DFT results

With SevenNet-0 (machine-learned potential), we obtain for HfGe4SiN8 in R3m (+1.6% biaxial strain in the (10-10) plane) an E_strained − E_unstrained of 5.718 meV atom⁻¹ and a direction-averaged in-plane stress σip (positive for tension) of 5.385 GPa. With PBEsol, we obtain for a sheet of NbSeI2 a lattice parameter a of 5.046 Å, a unit-cell edge length b of 7.479 Å, an average nearest-neighbor distance of 2.557 Å, an out-of-plane distance between the outermost atoms of 4.473 Å, a shortest Se–neighbor distance in the first coordination shell of 2.298 Å and a longest center-to-vertex distance in the Se coordination polyhedron of 2.298 Å. Calculations on MoWO6 in Pc, no. 7 (sheared by +1.2% between the [001] and [010] axes) with SevenNet-0 (machine-learned potential) yield an E_strained − E_unstrained of 0.171 meV atom⁻¹ and a shear stress τ of 0.361 GPa. Calculations on GaInCu2O4 in C2/m, no. 12 with LDA yield a me* of 0.45 m_e. Calculations on VWO4 in Cmmm, no. 65 with PBE yield a volume per atom of 10.9 Å3/atom. With PBE, we obtain for AlN in F-43m (-2% uniaxial strain along [001]) an E_strained − E_unstrained of 2.327 meV atom⁻¹ and a uniaxial stress σ (positive in tension) of -3.324 GPa. Calculations on ZnMgBa4As4 in I222, no. 23 (biaxially strained by -0.75% in the (001) plane) with PBE yield a longest center-to-vertex distance in the As coordination polyhedron of 2.685 Å and an ε⊥ (normal to the (001) plane) of 0.484 %. With GLLB-SC, we obtain for AlGaN2 in Pmn21, no. 31 (biaxially strained by +1.5% in the (100) plane) a direction-averaged hole mass mh (harmonic mean) of 0.625 m_e. With PBE, we obtain for TiSi2O6 in C222, no. 21 (12 GPa) a volume per atom of 14.5 Å3/atom. Calculations on InBiN2 in R-3m, no. 166 with PET-OMat-S (machine-learned potential) yield a lowest q = 0 optical phonon frequency ν_opt (minus sign if imaginary) of 24.29 cm-1. Calculations on Al5P4As in R3m, no. 160 with PBE yield a me* of 0.33 m_e. Calculations on NiPt3GeSi3 in Pm, no. 6 (7.5 GPa) with PBE yield a density of states within about 0.2 eV of the Fermi energy of 0.264 states/eV per atom. Calculations on Cs2Te3 in Cmc21 (+0.75% shear strain between [100] and [010]) with r2SCAN yield a me* of 0.43 m_e. Calculations on Cu3MoTi2 in P3m1, no. 156 (15 GPa) with PBEsol yield a density of states within about 0.2 eV of the Fermi energy of 0.880 states/eV per atom. With PBEsol, we obtain for a sheet of In3GaSe3S (+0.75% biaxial strain in its plane) an average nearest-neighbor distance of 2.526 Å, an out-of-plane distance between the outermost atoms of 5.204 Å, a shortest Se–neighbor distance in the first coordination shell of 2.505 Å and a longest center-to-vertex distance in the Se coordination polyhedron of 2.684 Å. Calculations on CuAgN in P63/mmc, no. 194 (initialized in the P63/mmc phase) with RPBE yield a density of states within about 0.2 eV of the Fermi energy of 0.613 states/eV per atom.